Simulation summary

Formula; Space group; Case; Functional; Remark; Formation energy [eV]
A15 V3Ir; Pm-3n, #223; neutral v(V), 32-site supercell, μ_V at the V-rich limit; DFT (PBEsol); -; 3.29
NaCuAs; P63/mmc; neutral Cu-on-As antisite, 24-atom cell, from the pure elements; MACE-MPA-0 (machine-learned potential); -; 1.62
SnSi2CGe2; P3m1, #156; neutral H(i), biaxial ε_∥ = -2%, (0001) plane in the ordered lattice's basis, cell size 54 atoms, μ_i at pure-element values; vdW-DF-C09; doubtful: it includes the strain energy of another functional's geometry; 0.89
gallium aluminum antimonide Ga2Al3Sb5; Cm, #8; neutral Ga(Al) (site 1 of 3), 30-atom simulation cell, with respect to the elemental phases; r2SCAN meta-GGA; -; 0.06
aluminum indium gallium oxide AlInGa2O6; R3, #146; neutral V(O) (site 1 of 2), 40-atom simulation cell, with respect to the elemental phases; DFT-LDA; doubtful: it includes the strain energy of another functional's geometry; 4.53
cadmium tin telluride CdSn2Te3; P-3m1, #164; neutral Sn(Cd), 24-atom simulation cell, with respect to the elemental phases; r2SCAN meta-GGA; doubtful; 0.23
BiSb3SeTe5; Cm, #8; neutral Se(Sb) (site 2 of 3), 30-atom simulation cell, with respect to the elemental phases; MACE-MPA-0 (machine-learned potential); doubtful: it includes the strain energy of another functional's geometry; 0.96
strontium platinum silicide SrPtSi; P213, #198; neutral V(Sr), 24-atom simulation cell, with respect to the elemental phases; DFT (PBE); -; 3.06